- orthorhombic GaVO4 (space group #26), -1% biaxial strain in the (001) plane: PBE longest distance from O to its first shell of neighbours 1.982 Å, strain normal to the (001) plane 1.025 %
- NaO (space group Immm), -2.4% biaxial strain in the (010) plane: PBE longest distance from O to its first shell of neighbours 1.540 Å, strain normal to the (010) plane 1.482 %
- orthorhombic WMoO6 (space group #31), -1% biaxial strain in the (010) plane: r²SCAN+rVV10 longest distance from O to its first shell of neighbours 2.004 Å, strain normal to the (010) plane 1.414 %
- monoclinic SnWO5 (space group #6), +1.6% biaxial strain in the (001) plane: PBEsol longest distance from O to its first shell of neighbours 2.146 Å, strain normal to the (001) plane -0.355 %